Calculated properties

Formula  Method  Remark  Breaking Ta-Br bond distance at the TS [Å]  ν_imag of the transition state (magnitude, slab frozen) [cm^-1]  Bader charge on the adsorbate in the transition state (net) [e]  Zero-point energy contribution to the forward activation barrier [eV]
loss of one Br atom from adsorbed TaBr5 to the surface, forming TaBr4* and Br*, on Al-terminated Al3Ta(110)  rev-vdW-DF2  the program warned about an electronic state  2.87  32  -2.05  -0.01